Computed values

rock-salt AgCl in Fm-3m, +0.8% uniaxial strain along [001] by GW (G0W0 from PBE) -> calculated band gap 2.36 eV; vs experiment: unstrained AgCl (Fm-3m): band gap 3.29 eV (indirect)